Computed values

1. TiRuIrAl (P4mm, #99), +3% uniaxial deformation along [001]: DFT (PBE) uniaxial stress, positive in tension 9.459 GPa
2. Sn<sub>5</sub>Ge<sub>3</sub>Si<sub>4</sub> (P3m1, #156), -1.5% uniaxial deformation along [1-100]: DFT (PBEsol) uniaxial stress, positive in tension -1.201 GPa
3. Ag<sub>5</sub>AuIn<sub>2</sub> (C222, #21), +1.6% strain along the [010] axis, no transverse cell relaxation: DFT (PBEsol) uniaxial stress, positive in tension 2.076 GPa
4. PtPdAu<sub>2</sub> (P2/m, #10), +1.5% strain along the [100] axis, no transverse cell relaxation: DFT (PBEsol) uniaxial stress, positive in tension 4.179 GPa
5. In<sub>5</sub>GaSb<sub>6</sub> (Pm, #6), -1.2% uniaxial deformation along [010]: DFT (PBEsol) uniaxial stress, positive in tension -0.511 GPa
6. Cd<sub>2</sub>WMoO<sub>8</sub> (P2, #3), +2.4% strain along the [001] axis, no transverse cell relaxation: DFT (PBEsol) uniaxial stress, positive in tension 5.125 GPa
7. In<sub>3</sub>GaPSb<sub>3</sub> (Pmm2, #25), +3.6% uniaxial deformation along [001]: r2SCAN+rVV10 uniaxial stress, positive in tension 1.696 GPa
8. TaNiAl<sub>2</sub> (I-4m2, #119), +1% uniaxial deformation along [110]: DFT-LDA (remark: doubtful) uniaxial stress, positive in tension 2.438 GPa
9. W<sub>2</sub>MoO<sub>9</sub> (Cmmm, #65), -2% uniaxial deformation along [100]: DFT (PBE) uniaxial stress, positive in tension -7.181 GPa
10. LaY<sub>2</sub>LuO<sub>6</sub> (P3m1, #156), +4.5% strain along the [0001] axis, no transverse cell relaxation: DFT (PBE) uniaxial stress, positive in tension 6.569 GPa
11. SnSiO<sub>4</sub> (P2<sub>1</sub>, #4), +4.5% uniaxial deformation along [010]: MACE-MPA-0 (machine-learned potential) (remark: doubtful: it relaxed to a cell whose proportions differ from the given one's by over 8%) uniaxial stress, positive in tension 2.794 GPa
12. cuprite (cuprous oxide), +3% uniaxial deformation along [111]: PBE+D3 (remark: doubtful) uniaxial stress, positive in tension 0.216 GPa
13. RuGe (Pm-3m, #221), +2.4% strain along the [001] axis, no transverse cell relaxation: DFT-LDA uniaxial stress, positive in tension 10.04 GPa
14. delafossite copper indium oxide (R-3m, #166), -3% uniaxial deformation along [0001]: DFT-LDA (remark: doubtful) uniaxial stress, positive in tension -7.864 GPa
15. NaZnP (P4/nmm, #129), +3% uniaxial deformation along [001]: DFT (PBE) uniaxial stress, positive in tension 1.700 GPa
16. delafossite AgAlO2 (R-3m), -3.6% uniaxial strain along [0001]: DFT (PBEsol) uniaxial stress, positive in tension -18.40 GPa